formula & symmetry & theory & maximum site-projected spin moment [μ_B] \\
\hline
CrGe$_{9}$O$_{20}$ & C2/m, No. 12 & r²SCAN & 2.100 \\